{"formula": "GaK3S3", "sg": "P21/c", "xc": "r²SCAN", "D_calc [g/cm³]": 2.41, "decomposition energy ΔEd (compound minus competing phases) [meV per atom]": -22, "E_coh per atom [eV/atom]": 3.36}
{"formula": "LiZr2S4", "sg": "Fd-3m", "xc": "r²SCAN+rVV10", "D_calc [g/cm³]": 3.59, "decomposition energy ΔEd (compound minus competing phases) [meV per atom]": 9, "E_coh per atom [eV/atom]": 5.50, "DOS at EF [per eV per atom]": 0.52}
{"formula": "Cu8Ge", "sg": "I4/mmm", "xc": "revTPSS", "D_calc [g/cm³]": 9.24, "DOS at EF [per eV per atom]": 0.30}
{"formula": "GaCoHf4", "sg": "P4/nbm", "xc": "r²SCAN", "D_calc [g/cm³]": 12.41, "decomposition energy ΔEd (compound minus competing phases) [meV per atom]": 104, "E_coh per atom [eV/atom]": 5.77, "DOS at EF [per eV per atom]": 0.95}
{"formula": "Fe2O3", "sg": "Ia-3", "xc": "r²SCAN+U", "D_calc [g/cm³]": 5.07, "decomposition energy ΔEd (compound minus competing phases) [meV per atom]": 39, "experiment": "Fe2O3 (haematite, R-3c): density = 5.3 g/cm³ (specific gravity)"}
{"formula": "Lu3ScO6", "sg": "R-3", "xc": "r²SCAN", "D_calc [g/cm³]": 8.27, "decomposition energy ΔEd (compound minus competing phases) [meV per atom]": -1, "E_coh per atom [eV/atom]": 7.27}
{"formula": "Pd2Ca2Ge", "sg": "Fdd2", "xc": "r²SCAN", "D_calc [g/cm³]": 5.68, "decomposition energy ΔEd (compound minus competing phases) [meV per atom]": -17, "E_coh per atom [eV/atom]": 4.07, "DOS at EF [per eV per atom]": 0.22}
{"formula": "Ca4OF6", "sg": "P42/nmc", "xc": "r²SCAN", "D_calc [g/cm³]": 3.05, "decomposition energy ΔEd (compound minus competing phases) [meV per atom]": 26, "E_coh per atom [eV/atom]": 5.53}
{"formula": "Ge5Te6", "sg": "P-31c", "xc": "r²SCAN", "D_calc [g/cm³]": 5.44, "decomposition energy ΔEd (compound minus competing phases) [meV per atom]": 53, "E_coh per atom [eV/atom]": 3.01}
{"formula": "Sr2(CN2)Cl2", "sg": "C2/m", "xc": "r²SCAN", "D_calc [g/cm³]": 3.20, "decomposition energy ΔEd (compound minus competing phases) [meV per atom]": -38, "E_coh per atom [eV/atom]": 5.16}
{"formula": "Al2Sr3O6", "sg": "R-3m", "xc": "r²SCAN", "D_calc [g/cm³]": 4.06, "decomposition energy ΔEd (compound minus competing phases) [meV per atom]": 29, "E_coh per atom [eV/atom]": 5.87}
{"formula": "Sn2Sr5As6", "sg": "Pbam", "xc": "r²SCAN+rVV10", "D_calc [g/cm³]": 4.99, "decomposition energy ΔEd (compound minus competing phases) [meV per atom]": -16, "E_coh per atom [eV/atom]": 3.78}
{"formula": "Gd2CCl", "sg": "P63/mmc", "xc": "r²SCAN", "D_calc [g/cm³]": 7.41, "decomposition energy ΔEd (compound minus competing phases) [meV per atom]": -37, "E_coh per atom [eV/atom]": 5.52, "DOS at EF [per eV per atom]": 0.26}
{"formula": "ZnAlAsSe", "sg": "R3m", "xc": "r²SCAN", "D_calc [g/cm³]": 4.49, "decomposition energy ΔEd (compound minus competing phases) [meV per atom]": 1, "E_coh per atom [eV/atom]": 3.35}
{"formula": "ScSi2", "sg": "Cmmm", "xc": "r²SCAN", "D_calc [g/cm³]": 3.31, "decomposition energy ΔEd (compound minus competing phases) [meV per atom]": 128, "E_coh per atom [eV/atom]": 4.91, "DOS at EF [per eV per atom]": 0.31}
{"formula": "beta-ZrSi", "xc": "r²SCAN", "D_calc [g/cm³]": 5.62, "decomposition energy ΔEd (compound minus competing phases) [meV per atom]": -103, "E_coh per atom [eV/atom]": 6.16, "DOS at EF [per eV per atom]": 0.24, "experiment": "ZrSi (FeB type, Pnma): density = 5.66 g/cm³"}
{"formula": "BeSiSbP", "sg": "Cc", "xc": "r²SCAN", "D_calc [g/cm³]": 3.89, "decomposition energy ΔEd (compound minus competing phases) [meV per atom]": 63, "E_coh per atom [eV/atom]": 3.77}
{"formula": "IrTiHf", "sg": "I4mm", "xc": "r²SCAN", "D_calc [g/cm³]": 13.68, "decomposition energy ΔEd (compound minus competing phases) [meV per atom]": 127, "E_coh per atom [eV/atom]": 6.77, "DOS at EF [per eV per atom]": 0.40}
{"formula": "cubic perovskite SrCoO3", "sg": "Pm-3m", "xc": "r²SCAN", "D_calc [g/cm³]": 5.88, "decomposition energy ΔEd (compound minus competing phases) [meV per atom]": 95, "E_coh per atom [eV/atom]": 4.95, "DOS at EF [per eV per atom]": 0.52, "experiment": "density = 5.605 g/cm³ (perovskite, from unit-cell volume)"}
{"formula": "Na3WN3", "sg": "Cc", "xc": "r²SCAN", "D_calc [g/cm³]": 4.60, "decomposition energy ΔEd (compound minus competing phases) [meV per atom]": -59, "E_coh per atom [eV/atom]": 4.26}
{"formula": "TaKSe3", "sg": "P63mc", "xc": "r²SCAN+rVV10", "D_calc [g/cm³]": 5.49, "decomposition energy ΔEd (compound minus competing phases) [meV per atom]": 21, "E_coh per atom [eV/atom]": 4.55, "DOS at EF [per eV per atom]": 0.12}
{"formula": "ordered Sc0.25Al0.75N", "sg": "Amm2", "xc": "r²SCAN", "D_calc [g/cm³]": 3.31, "decomposition energy ΔEd (compound minus competing phases) [meV per atom]": 201, "E_coh per atom [eV/atom]": 5.82}
{"formula": "Sn2Pd4Ba", "sg": "I4/mcm", "xc": "r²SCAN", "D_calc [g/cm³]": 9.04, "decomposition energy ΔEd (compound minus competing phases) [meV per atom]": -4, "E_coh per atom [eV/atom]": 4.21, "DOS at EF [per eV per atom]": 0.42}
{"formula": "InPt2Pr2", "sg": "P4/mbm", "xc": "r²SCAN", "D_calc [g/cm³]": 10.81, "decomposition energy ΔEd (compound minus competing phases) [meV per atom]": 30, "DOS at EF [per eV per atom]": 0.60}
{"formula": "In2HgO4", "sg": "Fd-3m", "xc": "r²SCAN", "D_calc [g/cm³]": 8.22, "decomposition energy ΔEd (compound minus competing phases) [meV per atom]": 23, "E_coh per atom [eV/atom]": 3.79}
{"formula": "CrMn2I4Br2", "sg": "C2/m", "xc": "r²SCAN", "D_calc [g/cm³]": 4.65, "decomposition energy ΔEd (compound minus competing phases) [meV per atom]": 20, "E_coh per atom [eV/atom]": 2.83}
{"formula": "PtZrLa", "sg": "P4/nmm", "xc": "r²SCAN+D4", "D_calc [g/cm³]": 9.14, "decomposition energy ΔEd (compound minus competing phases) [meV per atom]": -33, "DOS at EF [per eV per atom]": 0.77}
{"formula": "WZrO4", "sg": "P-1", "case": "no spin", "xc": "r²SCAN+U", "D_calc [g/cm³]": 8.02}
{"formula": "BiTeI", "sg": "P3m1", "xc": "r²SCAN+rVV10", "D_calc [g/cm³]": 6.68, "decomposition energy ΔEd (compound minus competing phases) [meV per atom]": -31, "E_coh per atom [eV/atom]": 2.58, "experiment": "density = 6.91 g/cm³"}
{"formula": "SnAl3La2", "sg": "P6/mmm", "xc": "r²SCAN", "D_calc [g/cm³]": 5.03, "decomposition energy ΔEd (compound minus competing phases) [meV per atom]": 1, "E_coh per atom [eV/atom]": 4.28, "DOS at EF [per eV per atom]": 0.42}
{"formula": "SrLiN", "sg": "P42/mmc", "xc": "rev-vdW-DF2", "D_calc [g/cm³]": 3.35, "decomposition energy ΔEd (compound minus competing phases) [meV per atom]": -22}
{"formula": "SnCr4Se8", "sg": "F-43m", "xc": "r²SCAN", "D_calc [g/cm³]": 5.23, "decomposition energy ΔEd (compound minus competing phases) [meV per atom]": 5, "E_coh per atom [eV/atom]": 3.61, "DOS at EF [per eV per atom]": 0.14}